Simulation summary

Formula, Symmetry, System, Method, Remark, Result
aminated (001) surface of monoclinic HfO2 with 3.8 bridging NH2 and 3.8 bridging OH groups per nm², -, "O atom (in CHO2; bonded to C, and to 2 Hf of the surface) of reacted HCOOH (split into CHO2 (on Hf) and H (on N)), surface concentration Γ = 0.95 nm⁻²", PBEsol ΔSCF on r²SCAN+rVV10 geometries, "not checked against measurements; the surface is metastable, as it has a lower form; other products may be lower", core-level O 1s binding-energy shift (relative to O bonded to C in gaseous HCOOH) -1.83 eV
quartz (O2Si), "P3221, trigonal", "pair made of a Na interstitial and a N atom occupying an O lattice site, charge -1, spin 1/2, about C1 symmetry, nucleus: O with 2 Si at 1.59 to 1.71 Å, 1.71 Å from the atom with the most spin", HSE06, this charge is never the stable one, net p spin on the atom (in its PAW sphere) 0.081 electrons
cyclo[C(CH)CHCHCHCH](ads) → CHCHCHCHCCH(ads) on Ir(100), -, -, RPBE//rev-vdW-DF2, not checked against measurements, reaction energy (each species adsorbed separately) -0.37 eV
a-In-Ga-O (cation ratio In:Ga = 1:2), -, "O atom (bonded to 3 Ga; 3.12 Å from the defect) at interstitial H (charge +1; as a hydroxyl; nearest metals Ga at 2.5 Å, Ga at 2.7 Å, Ga at 2.7 Å, In at 2.7 Å and Ga at 3.3 Å)", LAK on r²SCAN geometries, such values missed their lab check; a learned potential made the glass, quadrupole coupling C_Q of ¹⁷O 6.19 MHz
β-N4Si3, -, "pair made of a Ti atom occupying a Si lattice site and a P atom occupying a Si lattice site, charge 0, spin 1/2, about C1 symmetry, nucleus: Si with 4 N at 1.68 to 1.74 Å, 3.13 Å from the atom with the most spin", DD-PBE0 on HSE06 geometries, -, net spin on the atom (in its Voronoi cell) 0.003 electrons
the aqueous cleavage of the Ge-O bond of Ge(OH)3-OGe(OH)3 (a cluster model of GeO2) by HF2⁻, -, "6 further explicit waters, etchant at 1 mol/L, associative path", LC-ωPBE-D3(BJ)/SMD//B3LYP-D4, this method missed its lab check, "Gibbs energy barrier at 25 °C (largest rise from the reactants or any minimum reached first) 19.7 kJ/mol; log10 of the Eyring rate per bond in s⁻¹ (25 °C, 1 mol/L of etchant) 9.3"
monoclinic O2Zr, -, "pair made of a Sr atom occupying a Zr lattice site and a F atom occupying an O lattice site, defect charge 0, S = 1/2, O position (3 × Zr, d_avg = 2.09 Å), ~C1 point symmetry", DD-PBE0 on HSE06 geometries, this charge is never the stable one, net spin on all the F atoms 0.00 electrons; net spin on all the O atoms 1.01 electrons; net spin on all the Sr atoms 0.02 electrons; net spin on all the Zr atoms -0.03 electrons
Si-I, -, "Ta interstitial, q = +2, 3 unpaired spins", HSE06, -, distance from Ta to Si (the 4 nearest Si) 2.49 Å; stretching force constant between Ta and Si (the 4 nearest Si) 7.6 eV/Å²; distance from Ta to Si (the 5th to 10th nearest Si) 2.77 Å; stretching force constant between Ta and Si (the 5th to 10th nearest Si) 3.4 eV/Å²
substitutionally Si-doped Σ5 (310)[001] symmetric tilt GB in fcc Cu, -, "GB coverage: 1 Si/(0.20 nm²), loading: tension along the GB normal, T: 0 K, lateral lattice: fixed, bicrystal: 40 sites, min. width: 3.6 Å, GB spacing: 12 Å, strain reference: clean bicrystal length", r2SCAN, not fully relaxed, "radius of the largest void, to the nearest nucleus (at 15% strain) 2.8 Å; largest lateral slip between neighbouring atoms (at 15% strain) 1.8 Å"
hydroxylated α-Al2O3(0001) slab carrying 15.3 bridging OH groups per square nanometer of surface, -, "Ta atom (in C12H29N3Ta; bonded to 3 N, and to 3 O of the surface) of the adsorbed product of the step O-H* + Ta(NtBu)(NEt2)3 → O-Ta(NtBu)(NEt2)2* + HNEt2, surface concentration Γ = 0.73 nm⁻²", r²SCAN+rVV10, the product may have lower forms, shortest bond length Ta-N 1.80 Å; longest bond length Ta-N 2.07 Å; shortest bond length Ta-O (to the surface) 2.02 Å; longest bond length Ta-O (to the surface) 2.42 Å; height above the adsorbate-free surface's top heavy atom 1.7 Å
amorphous Ga-Zn oxide (Ga:Zn = 5:1), -, "Zn atom (neighbours O at 1.93, 1.95 and 1.97 Å; H at 1.64 Å; nearest metal Ga at 2.92 Å; 1.64 Å from the defect) at an O vacancy with one H 2.2 Å away (charge -1; as H on metal; the missing O was bonded to 2 Ga and 1 Zn; the metals nearest to the vacant site are Ga at 1.4 Å, Ga at 1.6 Å, Zn at 2.4 Å, Ga at 2.7 Å and Zn at 3.1 Å)", LAK ΔSCF on r²SCAN geometries, "not checked against measurements; a learned potential made the glass; metals trap two of the electrons; without the cell's charged background, about 0.2 eV higher per unit of positive charge", core-level Zn 2p binding-energy shift (relative to its element's mean in the defect-free film) -0.26 eV